{"compound": "Ti₂CSn MAX phase", "system": "indium dopant on a tin site (InSn), +1.6% biaxial strain in the (0001) plane (indexed on the ordered cell), 1 in 8", "method": "MACE-MPA-0 (machine-learned potential)", "substitutional energy [eV]": 0.25}
{"compound": "M'-YTaO₄", "system": "neutral antisite yttrium on the tantalum sublattice (YTa), 24-atom host supercell", "method": "r2SCAN", "average nearest-neighbor outward relaxation at the defect site [angstrom]": 0.200, "displacement d_max of the most displaced host atom [angstrom]": 0.369}
{"compound": "(010)-oriented Al₃P₂As surface", "space_group": "Imm2", "system": "d_slab = 17.6 Å", "method": "PW91", "electron affinity χ [eV]": 4.54}
{"compound": "Ag₂AlGaTe₄", "space_group": "I-4", "method": "MACE-MPA-0 (machine-learned potential)", "bulk elastic modulus [GPa]": 38}